First-principles data

We ran DFT-HSE06 on a neutral C-on-Ge antisite (next to 3 Ge and 1 Si) in Ge3Si2C [P3m1] (24-atom cell) and found that its D(E) averaged from about 0.4 eV below to about 0.4 eV above E<sub>F</sub> is 0.084 states/eV per atom.

When Cu2Sb2O2SSe [P4mm] is calculated with DFT-r2SCAN, the V/N is 16 Å3/atom.

We ran DFT-PBEsol on a (010) slab of Hf<sub>2</sub>TiIrO<sub>8</sub> (~10 Å slab cut parallel to {110} of the tetragonal parent structure, with S occupying the outermost O sites) and found that its work function φ is 5.7 eV.

When a cubic V<sub>2</sub>WFe(110) slab [Fm-3m, No. 225] (4.2 Å slab) is calculated with DFT-r2SCAN, the D(E) averaged from about 0.2 eV below to about 0.2 eV above E<sub>F</sub> is 1.163 states/eV per atom.

When Y2Ni2Se [R-3m] is calculated with DFT-r2SCAN, the net magnetic moment μ is 0.1 μ_B/atom.

We ran DFT-HSE06 on an orthorhombic ScHfNi(001) slab [Pnma, No. 62] (15.3 Å slab) and found that its D(E) averaged from about 0.2 eV below to about 0.2 eV above E<sub>F</sub> is 0.559 states/eV per atom.

We ran DFT-r2SCAN on the point defect Na<sub>Mg</sub> in orthorhombic Mg<sub>2</sub>InSbN<sub>4</sub> [Pmn2<sub>1</sub>, No. 31] (1/16 substitution) and found that its total spin moment m<sub>s</sub> of the cell is 1 μB and its largest local spin magnetic moment μ<sub>spin</sub> is 0.580 μB.

When the point defect Rh<sub>Ge</sub> (site 1 of 3) in triclinic CaGe<sub>2</sub>O<sub>5</sub> (1/8 substitution) is calculated with r2SCAN+D3(BJ)-ATM, the substitutional energy is 3.3 eV.